Simulation summary

According to HSE06, the Nb–H complex (Nb_Zr–H_i) in monoclinic ZrO2 (P2_1/c, #14) (charge +1, spin 1/2, about C1 symmetry, nucleus: O with 1 H at 1.93 Å, 1 Nb at 2.05 Å and 2 Zr at 2.10 to 2.16 Å, 2.05 Å from the atom with the most spin) has a principal component of A(¹⁷O) with the smallest absolute value of 5.38 MHz, a principal component of A(¹⁷O) with the second-largest magnitude of -5.50 MHz, a ¹⁷O principal hyperfine coupling constant (largest in magnitude) of 7.08 MHz and an A_iso^core(¹⁷O) of 1.20 MHz. At the HSE06 level, Mg on Hf's site next to a vacancy of O in HfO2 (Pca21) (charge -1, spin 1/2, on the O site with 3 Hf at a mean 2.10 Å, about C1 symmetry, nucleus: O with 4 Hf at 2.10 to 2.32 Å, 2.2 Å from the atom with the most spin) (remark: the electron may be partly the host's own) shows a principal component of A(¹⁷O) with the smallest absolute value of -13.1 MHz, a principal component of A(¹⁷O) with the second-largest magnitude of -13.4 MHz, a ¹⁷O principal hyperfine coupling constant (largest in magnitude) of -27.3 MHz and an A_iso^core(¹⁷O) of 2.99 MHz. According to HSE06, the C–Zn complex (C_O–Zn_Al) in sapphire (Al2O3) (charge 0, spin 1/2, about C1 symmetry, nucleus: O with 4 Al at 1.83 to 1.98 Å, 2.5 Å from the atom with the most spin) (remark: this charge is never the stable one) has a principal component of A(¹⁷O) with the smallest absolute value of -13.4 MHz, a principal component of A(¹⁷O) with the second-largest magnitude of -13.4 MHz, a ¹⁷O principal hyperfine coupling constant (largest in magnitude) of -41.1 MHz and an A_iso^core(¹⁷O) of 7.21 MHz.